DFT results

O dangling bond (backed by one Si) with added H near the interface of amorphous SiO2 on monolayer MoS2, at a depth of 1.1 Å in amorphous SiO<sub>2</sub> from interface 1 by HSE06+D3(BJ) (remark: one site in one model) => spin-only total magnetic moment of the supercell, charge state 0 0.00 μB
B_Si–H near the SiO<sub>2</sub>-on-Si(001) interface, model 3, d<sub>int</sub> = 1.8 Å (in Si, from interface #1) by HSE (remark: one site in one model; the defect moves or rebonds away from this site; its depth differs with its charge) => spin-only total magnetic moment of the supercell, charge state -2 0.00 μB
near-interfacial nitrogen vacancy in the Si<sub>3</sub>N<sub>4</sub>/Si(111) system, 0.8 Å from interface 1 in a-Si<sub>3</sub>N<sub>4</sub>, coordinated by 3 Si by HSE (remark: one site in one model) => spin-only total magnetic moment of the supercell, charge state +1 0.00 μB, closest Si–Si distance across the vacancy at charge +1 2.47 Å
gallium dangling bond bonded to three N with Ge substituted for the gallium atom, near the interface of SiO<sub>2</sub> on the polar faces of GaN, 0.6 Å deep in GaN, interface 1, Ga-face (0001) GaN/SiO<sub>2</sub> by HSE (remark: one site in one model) => spin-only total magnetic moment of the supercell, charge state +1 1 μB, d(Ge–N), shortest bond of the Ge atom, q = +1 1.894 Å, IAO charge on the germanium atom (q = +1) 0.98 e, max. Hirshfeld spin per atom (Ge, q = +1) 0.52 μB
F on S's site in free-standing monolayer GeS (puckered) by HSE (remark: such sites, shapes and spins missed their lab check) => total spin magnetization for charge state -1 0.0 μB, d<sub>min</sub>(F–Ge) in charge state -1 1.79 Å, Bader net charge on fluorine in charge state -1 -0.78 e
O-deficient site (V_O) with 2 H added, close to the a-Hf<sub>0.5</sub>Zr<sub>0.5</sub>O<sub>2</sub>/a-SiO<sub>2</sub> interface, at a depth of 1.2 Å in amorphous Hf<sub>0.5</sub>Zr<sub>0.5</sub>O<sub>2</sub> from interface 1 by HSE (remark: one site in one model; the passivant doesn't stay bonded at the defect; its depth differs with its charge) => spin-only total magnetic moment of the supercell, charge state +4 0.00 μB
O interstitial close to the Si(001)/Si<sub>4</sub>O<sub>5</sub>N<sub>2</sub> interface, 2.3 Å into the Si from interface 1, bonded to 2 Si at charge 0 by HSE (remark: one site in one model) => spin-only total magnetic moment of the supercell, charge state 0 0.00 μB, d(O–Si), shortest bond of the O atom, q = 0 1.627 Å, IAO charge on the oxygen atom (q = 0) -0.90 e
an N dangling bond (backed by three Ga) with added F near the interface of Si3N4 on the polar faces of GaN, 1.0 Å into the GaN from interface 2, the N face, (000-1), of GaN against Si3N4 by HSE (remark: one site in one model; the passivant doesn't stay bonded at the defect; the defect moves or rebonds away from this site; its depth differs with its charge) => spin-only total magnetic moment of the supercell, charge state -1 1 μB, d(F–Si), shortest bond of the F atom, q = -1 1.677 Å, IAO charge on the fluorine atom (q = -1) -0.57 e, max. Hirshfeld spin per atom (N, q = -1) 0.75 μB
an O vacancy near the interface of GeO2 on Ge(001), 4.8 Å into the amorphous GeO2 from interface 1, at a site bonded to 2 Ge by HSE (remark: one site in one model) => spin-only total magnetic moment of the supercell, charge state +1 1 μB, closest Ge–Ge distance across the vacancy at charge +1 4.01 Å, max. Hirshfeld spin per atom (Ge, q = +1) 0.57 μB
interstitial H near the interface of HfO2/SiO2 on Si(001), 1.3 Å into the amorphous HfO2 from interface 3, the second interface of SiO2 with HfO2, bonded to 1 O at charge +1, bonded to 2 Hf at charge -1 by HSE (remark: one site in one model) => spin-only total magnetic moment of the supercell, charge state +1 0.00 μB, d(H–O), shortest bond of the H atom, q = +1 0.976 Å, IAO charge on the hydrogen atom (q = +1) 0.39 e
La on Mo's site in free-standing monolayer 2H-MoTe2 by HSE (remark: the spin is unsure; may be a broken-symmetry spin state; such sites, shapes and spins missed their lab check) => total spin magnetization for charge state +1 0.0 μB, total spin magnetization for charge state 0 1 μB, total spin magnetization for charge state -1 0.0 μB
an O vacancy near the interface of amorphous La2O3 on amorphous SiO2, 1.6 Å into the amorphous SiO2 from interface 1, at a site bonded to 2 Si by HSE (remark: one site in one model) => spin-only total magnetic moment of the supercell, charge state +1 1 μB, closest Si–Si distance across the vacancy at charge +1 3.75 Å, max. Hirshfeld spin per atom (Si, q = +1) 0.58 μB
interstitial O near the interface of amorphous Al2O3 on amorphous SiO2, 4.7 Å into the amorphous Al2O3 from interface 1, bonded to 2 Al + 1 O at charge +1, bonded to 3 Al at charge -2 by HSE (remark: one site in one model; its depth differs with its charge) => spin-only total magnetic moment of the supercell, charge state +1 1 μB, d(O–O), shortest bond of the O atom, q = +1 1.477 Å, IAO charge on the oxygen atom (q = +1) -0.46 e, max. Hirshfeld spin per atom (O, q = +1) 0.51 μB
interstitial H near the interface of Al2O3 on As-terminated GaAs(001), 4.4 Å into the amorphous Al2O3 from interface 1, the upper As-terminated (001) face of GaAs against Al2O3, bonded to 1 O at charge +1, bonded to 1 Al at charge -1 by HSE (remark: one site in one model; its depth differs with its charge) => spin-only total magnetic moment of the supercell, charge state -1 0.00 μB, d(H–Al), shortest bond of the H atom, q = -1 1.700 Å, IAO charge on the hydrogen atom (q = -1) -0.28 e
interstitial O near the interface of amorphous Al2O3 on amorphous In3GaZn2O8, 2.7 Å into the amorphous In3GaZn2O8 from interface 1, bonded to 1 In + 1 O + 1 Zn at charge +1, bonded to 2 Ga + 1 In at charge -2 by HSE (remark: one site in one model) => spin-only total magnetic moment of the supercell, charge state -2 0.00 μB, d(O–Ga), shortest bond of the O atom, q = -2 1.888 Å, IAO charge on the oxygen atom (q = -2) -0.81 e
one N atom on suspended graphene with a hexavacancy whose 6 rim carbons are each passivated by one H, translocation transition state by rev-vdW-DF2 on r2SCAN+rVV10 geometries (remark: bonds of the sheet break open) => M<sub>tot</sub> (spin) 0.84 μB